Calculated properties

| formula | space group | case | functional | remark | result |
|---|---|---|---|---|---|
| 4H-silicon carbide | - | gold substituting for carbon, 4H polytype, C(h) site, q = +3, no phonon-carrier scattering, directionally averaged | HSE06 (partly with r2SCAN force constants) + T-matrix and Boltzmann transport | the same calculation in r2SCAN missed its lab check on dopants that give free carriers; the defect's scattering is probably a little low; from a small supercell, whose images affect the defect strongly | lattice contribution to the thermal conductivity at 300 K with 1 × 10¹⁷ defects per cm³ 459 W m-1 K-1; phonon thermal conductivity at 300 K and a defect density of 1 × 10¹⁸ cm⁻³ 430 W m-1 K-1; lattice thermal conductivity κ_l (300 K, 1e19 defects/cm³) 335 W m-1 K-1; κ_latt(300 K) at a defect concentration of 1×10²⁰ cm⁻³ 133 W m-1 K-1 |
| reactant complex of the gas-phase oxidative addition Ru(chd)(CO)2 + Si2H6 → Ru(SiH3)2(chd)(CO)2 | - | singlet; chd: 1,3-cyclohexadiene | r2SCAN-D4//ωB97X-D3(BJ) | not checked against measurements | enthalpy minus the summed enthalpies of the isolated reactants, all at 298 K -112.4 kJ/mol |
| diamond cubic silicon | Fd-3m | bismuth on a lattice site neighboring interstitial carbon, charge +1, Cs symmetry, local vibrational mode: the 3rd highest of 3, mostly of atoms other than the defect's C | r2SCAN | - | vibrational frequency in the harmonic approximation 534 cm-1; ω_harm (64-site cell, 1 k-point) 543 cm-1 |
| tetragonal (P42/nmc) phase of Hf0.5Zr0.5O2 doped with Yb on 18.8% of cation sites, with 4.69% of the O sites vacant for charge compensation | - | unstressed, disorder represented by a single Hf13Zr13Yb6O61 quasirandom cell | r2SCAN+rVV10 | not checked against measurements; nearer to cubic than to tetragonal | pseudocubic short-axis length 5.110 Å; second-longest pseudocubic lattice parameter 5.117 Å; largest of the three pseudocubic cell lengths 5.124 Å |
| an isolated pair of neutral Sc and Re atoms | - | lowest electronic state found, relative to the separate atoms | scalar-relativistic r2SCAN | not checked against measurements | pair interaction energy at an interatomic distance of 0.7 Å 641.8 eV; pair interaction energy at an interatomic distance of 0.8 Å 370.9 eV; pair interaction energy at an interatomic distance of 0.9 Å 217.6 eV |
| substitutional Mg–Hf pair on Al sites at the 180° (21-30) domain wall of wurtzite AlN | - | an IDB* broken by a kink at every 2.5 cells, which steps forward by shifting these kinks along, carrying one defect of charge 0 on every 82 Å² of wall, placed at (0.333, 0.667, 0) and (-0.333, 0.333, -0.5) in the cell of the non-polar parent | LDA on r2SCAN+rVV10 geometries | not checked against measurements | overall DW propagation barrier across the defect site (easier direction) 1.068 eV; largest overall uphill energy for the domain wall to get past the defect, harder of the two directions 1.199 eV; domain-wall propagation barrier in the absence of the defect, at equal wall area 0.976 eV |
| unsupported (112) nanosheet comprising 8 cationic layers of t-HfO2 (P42/nmc) | - | indexed with a = 3.6 Å, b = 3.6 Å, c = 5.2 Å, coverage of 1 H2O per 36 Å² on each surface | r2SCAN+rVV10 | not checked against measurements; it may have no barrier to the lower form; sensitive to the arrangement of H; only metastable | average metal–oxygen bond distance for O bonded to 3 cations on the side with the higher vacuum level 2.08 Å; average partial charge (Bader) of O with cation coordination number 3 at the higher-vacuum-level termination -1.30 e; average cation–OH bond length for OH coordinated to 1 cation on the higher-vacuum-level face 1.95 Å; average Bader charge of OH bonded to 1 cation on the surface with the higher vacuum level -0.63 e |
| Ga2O3 in the amorphous phase | - | O atom (bonded to 3 Ga at 1.87 to 1.96 Å), quenched sample no. 3, free of defects | HSE06 on r2SCAN geometries | such values missed their lab check; a learned potential made the glass | ¹⁷O C_Q 4.57 MHz |
| α-cristobalite SiO2(101) with 4.9 single silanols per nm² | - | band of the O-H stretch of OH bonded to Si (one mode per cell) at the reacting site after the step O-HfCl3* + NH3 → O-HfCl2(NH2)* + HCl (earlier: HfCl4 binds at O-H and loses Cl as HCl), 1.6 nm² cell | r2SCAN+rVV10 | such values missed their lab check in r2SCAN+rVV10; the product may have lower forms | vibrational frequency in the harmonic approximation 3823 cm-1; anharmonic wavenumber ν̃_anh (Morse approximation) 3638 cm-1; harmonic vibrational frequency upon H-to-D isotopic substitution 2784 cm-1 |
| a-In-Ga-O (cation ratio In:Ga = 3:1) | - | O atom (bonded to 2 In and 1 Ga; 2.77 Å from the defect) at an O vacancy holding two H (charge 0; as two H on metals; the missing O was bonded to 1 In and 2 Ga; nearest metals Ga at 1.8 Å, In at 2.2 Å, Ga at 2.5 Å, Ga at 2.9 Å and Ga at 3.5 Å) | LAK on r2SCAN geometries | such values missed their lab check; a learned potential made the glass | ¹⁷O C_Q 4.65 MHz |
| reaction cyclo[C(C(C)(CH2))CCC(CH2)CHCH]* → cyclo[C(CC)CCC(CH2)CHCH]* + CH2* on Ru(10-15) | - | - | r2SCAN+rVV10//rev-vdW-DF2 | the same calculation in rev-vdW-DF2 missed its lab check | E_a from the adsorbed reactant 1.46 eV |
| InGaZnO4 in the amorphous phase | - | Zn atom (bonded to 4 O; 3.72 Å from the defect) at an O vacancy (charge +2; the missing O was bonded to 3 In and 1 Zn; nearest metals In at 2.2 Å, Zn at 2.3 Å, In at 2.4 Å, In at 2.6 Å and Ga at 3.1 Å) | HSE06 on r2SCAN geometries | such values missed their lab check; a learned potential made the glass | ⁶⁷Zn quadrupolar coupling constant C_Q 22.7 MHz |
| loss of one F atom from adsorbed SiHF3 to the Mo(111) surface, leaving SiHF2* and F* | - | - | harmonic transition-state theory on RPBE//rev-vdW-DF2 | it probably has a faster way to split; the saddle is mainly another motion than the bond's breaking | lg(k_rev/s⁻¹) at 300 °C, site-normalised, unit coverages -3.4; log₁₀ of the surface reaction probability per collision from the gas phase at 300 °C -6.9 |
| gas-phase dissociation Nb(NtBu)(NEt2) → Nb(NtBu) + NEt2 | - | - | B2GP-PLYP-D3(BJ)//ωB97X-D3(BJ) | not checked against measurements; a ground state's spin is unsure | bond dissociation energy at 0 K 3.46 eV |
| gaseous ZrCpF2⁻ | - | singlet, anion of: (cyclopentadienyl)difluorozirconium | ωB97X-D3(BJ) | - | Hirshfeld atomic charge of Zr 0.17 e; q_Hirshfeld(Cp) -0.47 e; Hirshfeld net atomic charge on each fluorine -0.35 e |
| oxygen vacancy with added nitrogen near the interface between HfO2 and (001) silicon | - | 0.3 Å into the amorphous HfO2 from interface 1, the upper (001) face of Si against HfO2 | r2SCAN | one site in one model; includes a wider rearrangement of the stack; the same calculation in HSE06 missed its lab check | ε(+1/-1) − E_VBM, Si 0.33 eV |
| the reaction AlH2(N(CH3)3)* → AlH(N(CH3)3)* + H* on Co(0001) | - | - | harmonic transition-state theory on r2SCAN+rVV10//rev-vdW-DF2 | the same calculation in rev-vdW-DF2 missed its lab check on barriers | log₁₀ of the forward rate constant k_f (s⁻¹) at 200 °C 13.0; log₁₀ of the forward rate constant k_f (s⁻¹) at 300 °C 13.1; log₁₀ of the forward rate constant k_f (s⁻¹) at 400 °C 13.1; lg(k_rev/s⁻¹) at 300 °C, site-normalised, unit coverages 12.0 |
| NH2/NH3-terminated AlN(0001), with NH2 on 3/4 and NH3 on 1/4 of the topmost Al atoms | - | reaction N-H* + Hf(MeCp)2Me(OMe) → N-Hf(MeCp)2(OMe)* + CH4 (Hf(MeCp)2Me(OMe) = methoxo(methyl)bis(methylcyclopentadienyl)hafnium), 1.00 nm² surface unit cell | r2SCAN+rVV10 | this method missed its lab check on barriers; an approximate top, which may be no true saddle; the polar slab has an unscreened field; the saddle may be that of another motion | E_a from the adsorbed state 2.15 eV; transition-state energy referenced to the reactants at infinite separation 1.33 eV |
| O-deficient orthorhombic Pca2_1 ZrO2 with uncompensated vacancies on 1.56% of the O sites | - | zero stress, Zr32O63 supercell, homogeneous switching with the polar and spacer layers exchanging roles | r2SCAN+rVV10 | not checked against measurements | energy barrier for polarization reversal 41.4 meV per formula unit; E_reversed − E_initial (dopants fixed in place) 7.8 meV per formula unit; P_s = ΔP/2 along the c axis 54.4 μC cm⁻² |
| EtOH adsorbed on a free monolayer of MoS2, with one top S in 16 missing | - | molecular adsorption, coverage 0.72 nm⁻² | r2SCAN+rVV10 | not checked against measurements | E_ad (negative values indicate attraction to the surface) -0.36 eV |
| B1 TiC (001)–FCC Ir (111) contact | - | listed bottom to top, common cell with 11:16 surface unit cells, peak strain 1%, successive crystals' close-packed directions rotated 4° | LAK + Landauer transport | the same calculation in r2SCAN missed its lab check on sharp joins of pure metals; an idealized interface | ASR (area-specific resistance) 3.32 fΩ m²; average reflection probability for electrons incident from the lower TiC 37.8 %; ⟨R⟩ for electrons impinging from the top Ir lead 89.6 %; Landauer conductance per unit cross-sectional area 0.1918 ×10¹⁵ S/m² |
| bare TiN(100) slab | - | reaction Mo(PhEt)2 → C16H19Mo* + H* (by C-H scission, on the surface's metal atoms; Mo(PhEt)2 = bis(ethylbenzene)molybdenum) at a full inhibitor layer of acetylacetone (enol) (bound by Hacac → C5H7O2* + ½ H2; 3.4 per nm²), less one molecule per cell,, 1.78 nm² surface unit cell, gas-phase pressure of 10 Pa | transition-state theory on rev-vdW-DF2//r2SCAN+rVV10 | not checked against measurements; its electronic state is in doubt; with estimated vibrations | Arrhenius parameter E_a for the rate constant from the adsorbed state at 250 °C 2.04 eV; log10(k/s⁻¹) from the adsorbed state at 250 °C -6.9; log10 of the fraction of impinging molecules that react at 250 °C -20.4 |
| neutral S atom interacting with a neutral Nb atom in vacuum | - | pair potential normalized to the Coulomb repulsion of the bare nuclei, lowest electronic state obtained | scalar-relativistic r2SCAN | not checked against measurements | interatomic screening function at 1.1 Å separation 0.00832; interatomic screening function at 1.2 Å separation 0.00576; interatomic screening function at 1.3 Å separation 0.00383; interatomic screening function at 1.4 Å separation 0.00237; interatomic screening function at 1.5 Å separation 0.00127; interatomic screening function at 1.6 Å separation 0.000450 |
| neutral Ar atom interacting with a neutral Te atom in vacuum | - | lowest electronic state found, relative to the separated-atom limit | scalar-relativistic MP2 | not checked against measurements | pair interaction energy at an interatomic distance of 0.9 Å 248.8 eV; pair interaction energy at an interatomic distance of 1 Å 169.5 eV; pair interaction energy at an interatomic distance of 1.1 Å 116.9 eV; pair interaction energy at an interatomic distance of 1.2 Å 80.32 eV; pair interaction energy at an interatomic distance of 1.3 Å 54.73 eV; pair interaction energy at an interatomic distance of 1.4 Å 37.04 eV |